According to r2SCAN, sinoite (N2OSi2) (element: Si, hole: whole) has a distance of the first peak above the first inflection of 0.5 eV.
According to r2SCAN, Cl2CuO2Sr2 (space group No. 139) (element: O, hole: whole) has a distance of the first peak above the first inflection of 0.6 eV.